Calculated properties

[r²SCAN] Y3Au2Ge4(001) surface (space group C2/m), 16.0 Å thick film: mean nearest-neighbour distance = 2.670 Å, height difference between the highest and lowest nuclei in the film = 14.15 Å, shortest interatomic distance = 2.452 Å
[PBEsol] Ir2CoZn, slab cut parallel to the (100) plane, around 9 angstroms thick, outermost cobalt swapped out for manganese (remark: doubtful): mean nearest-neighbour distance = 2.572 Å, thickness excluding van der Waals radii = 7.659 Å, first-neighbor distance from a substitutional site to the film's host atoms = 2.558 Å
[r²SCAN] PdAg2(100) surface (space group Pnma), 11.5 Å thick film: mean nearest-neighbour distance = 2.740 Å, height difference between the highest and lowest nuclei in the film = 10.19 Å, shortest interatomic distance = 2.665 Å
[HSE06+D3] ZrSe2 (space group P6_3mc), ultrathin sheet, N = 3 layers: mean nearest-neighbour distance = 2.684 Å, thickness excluding van der Waals radii = 15.99 Å, mean interlayer spacing ⟨d⟩ = 6.428 Å
[r²SCAN] Ca3Bi2Sb(10-10) surface (space group P6_3/mcm), 7.2 Å thick film: mean nearest-neighbour distance = 3.137 Å, height difference between the highest and lowest nuclei in the film = 5.180 Å, shortest interatomic distance = 3.107 Å
[r²SCAN] SrMgPd4Sn2(11-20) surface (space group R-3m), 4.5 Å thick film: mean nearest-neighbour distance = 2.696 Å, height difference between the highest and lowest nuclei in the film = 2.379 Å, shortest interatomic distance = 2.604 Å
[r²SCAN] TiCu2 (space group P6/mmm), (10-10) surface, 14.5 Å film: mean nearest-neighbour distance = 2.462 Å, height difference between the highest and lowest nuclei in the film = 13.36 Å, shortest interatomic distance = 2.429 Å
[r²SCAN] La3Bi2Te(11-20) surface (space group P-3m1), 6.9 Å thick film: mean nearest-neighbour distance = 3.224 Å, height difference between the highest and lowest nuclei in the film = 4.897 Å, shortest interatomic distance = 3.134 Å
[r²SCAN] TiPdGe(10-10) surface (space group P6_3mc), 10.9 Å thick film: mean nearest-neighbour distance = 2.539 Å, height difference between the highest and lowest nuclei in the film = 9.630 Å, shortest interatomic distance = 2.453 Å
[PBEsol] Zr5VRu4(110) surface (space group P4/mmm), 6.8 Å thick film (remark: doubtful): mean nearest-neighbour distance = 2.716 Å, height difference between the highest and lowest nuclei in the film = 4.646 Å, shortest interatomic distance = 2.637 Å
[PBEsol] Ag3Al7, slab cut parallel to the (110) plane, ~12 Å thick ({551} of the parent cubic lattice), outermost Al replaced by Co: mean nearest-neighbour distance = 2.592 Å, thickness excluding van der Waals radii = 9.680 Å, first-neighbor distance from a substitutional site to the film's host atoms = 2.279 Å
[PBEsol] SrAuBi2, slab cut parallel to the (100) plane, thickness ≈ 7 Å, indices referred to the ordered cell, Ba substituted for the outermost Sr: mean nearest-neighbour distance = 3.088 Å, thickness excluding van der Waals radii = 5.583 Å, first-neighbor distance from a substitutional site to the film's host atoms = 3.359 Å
[HSE06] BaLaNO (space group Pca21), (100) surface, 3.7 Å film: mean nearest-neighbour distance = 2.320 Å, height difference between the highest and lowest nuclei in the film = 1.511 Å, shortest interatomic distance = 2.261 Å
[HSE06] BeHgS2(110) surface (space group I-42d), 3.8 Å thick film: mean nearest-neighbour distance = 2.122 Å, height difference between the highest and lowest nuclei in the film = 2.722 Å, shortest interatomic distance = 2.006 Å
[r²SCAN] Ca3Ga2Ge2(010) surface (space group Immm), 8.9 Å thick film: mean nearest-neighbour distance = 2.716 Å, height difference between the highest and lowest nuclei in the film = 6.809 Å, shortest interatomic distance = 2.430 Å
[r²SCAN] CaMgIn(001) surface (space group Pnma), 8.7 Å thick film: mean nearest-neighbour distance = 3.035 Å, height difference between the highest and lowest nuclei in the film = 7.179 Å, shortest interatomic distance = 2.902 Å